DFT results

Compound, Symmetry, Case, Theory, Average transverse strain [%]
ordered Zr₀.₅Ti₀.₅O₂, P-42₁m, "ε_[001] = -1%, uniaxial", DFT-PBEsol, 0.344